DFT results

Task: estimate the r2SCAN+rVV10 result for RbCaICl2 (space group P4/mmm).
Answer: electron mass (in the ab plane) 0.38 m_e and electron mass (along c) 0.43 m_e

Q: What does r2SCAN+rVV10 shifted to the HSE06 gap give for monoclinic cesium beryllium sulfide Cs2Be2S3 (space group C2/c, No. 15)?
A: The refractive index at long wavelengths is 1.87, the electronic permittivity is 3.51, the refractive index at 589 nm is 1.92, the birefringence at long wavelengths is 0.086, the birefringence at 589 nm is 0.098 and the Abbe number is 25.

Q: What does r²SCAN give for tetragonal calcium zinc gallium germanide Ca2Zn3Ga4Ge (space group P-4m2, No. 115)?
A: The reflectance (450 nm) is 60 %, the reflectance (550 nm) is 58 %, the reflectance (633 nm) is 60 % and the reflectance (650 nm) is 58 %.

Q: What does r2SCAN+rVV10 give for tetragonal Cs2TcBr5F (space group I4mm, No. 107)?
A: The hole mass (in the ab plane) is 4.4 m_e and the hole mass (along c) is 3.9 m_e.

Task: estimate the r2SCAN + SOC result for trigonal PbTiTeO6 (space group P-31c, No. 163).
Answer: valence spin splitting 0.00 meV, valence spin splitting coefficient α 0.00 eV Å, conduction spin splitting 0.00 meV and conduction spin splitting coefficient α 0.00 eV Å

Task: estimate the r²SCAN result for hexagonal magnesium hafnium boride MgHfB4 (space group P6/mmm, No. 191).
Answer: mean Bader basin volume (Mg) 5.0 Å³, mean Bader basin volume (Hf) 11.3 Å³ and mean Bader basin volume (B) 10.7 Å³

Q: What does r²SCAN give for YNiP (space group P-6m2)?
A: The reflectance (450 nm) is 31 %, the reflectance (550 nm) is 35 %, the reflectance (633 nm) is 53 % and the reflectance (650 nm) is 54 %.

Task: estimate the r²SCAN result for orthorhombic strontium lanthanum silicide SrLaSi2 (space group Amm2, No. 38).
Answer: nearest neighbours (Si–Si) 2.49 Å, nearest neighbours (La–Si) 3.18 Å and nearest neighbours (Sr–Si) 3.21 Å

Q: What does r2SCAN + SOC give for double perovskite Ca2InNbO6?
A: The valence spin splitting is 0.00 meV, the valence spin splitting coefficient α is 0.00 eV Å, the conduction spin splitting is 0.00 meV and the conduction spin splitting coefficient α is 0.00 eV Å.

Q: What does r²SCAN give for cubic Y-Sc compound YSc7 (space group Fm-3m, No. 225)?
A: The Curie Weiss temperature is 138 K.

Q: What does r2SCAN+rVV10 give for orthorhombic Y3AsTe2 (space group Immm, No. 71)?
A: The mean Bader charge (Y) is 1.69 e, the mean Bader charge (As) is -2.07 e and the mean Bader charge (Te) is -1.50 e.

Q: What does r²SCAN give for tetragonal Ba3In2O5Te (space group P4/mmm, No. 123)?
A: The mean electron mass is 0.22 m_e.